Calculated properties

Calculations on a sheet of Hg2PBr with LAK yield a calculated VBM–CBM gap of 0.0 eV.
With PBEsol, we obtain for tetragonal GeSb2Se4 (I-4m2) (at 4 GPa) a calculated VBM–CBM gap of 0.0 eV.
Calculations on HfSnSi2O8 (I-4m2) (on the lattice of HfGeSi2O8) with LDA yield a calculated VBM–CBM gap of 3.1 eV.
With GW (G0W0 from PBE), we obtain for cubic barium dichloride a calculated VBM–CBM gap of 7.7 eV.
Calculations on rhombohedral Sr2N (distrontium nitride) (R-3m) (+2.4% uniaxial strain along [0001], other dimensions held) with LDA (VWN) yield a calculated VBM–CBM gap of 0.0 eV.
With revTPSS, we obtain for tetragonal In8AuCuMn2 (P422) a calculated VBM–CBM gap of 0.0 eV.
With r2SCAN, we obtain for Bi4Sn (I4/mmm) a calculated VBM–CBM gap of 0.0 eV.
With PBE+D3(BJ), we obtain for trigonal GeSSe (P3m1) (+1% uniaxial strain along [11-20]) a calculated VBM–CBM gap of 0.0 eV.